compound; symmetry; case; theory; remark; result
Ca2NH; P-3m1; -; HSE06@PBE; -; theoretical band gap 2.79 eV
cubic SrTiO3; Pm-3m; neutral Sr vacancy defect (Vac(Sr)), 40-atom cell, μ_i = μ_i(pure element); optB88-vdW; doubtful: it includes the strain energy of another functional's geometry; defect formation energy 9.37 eV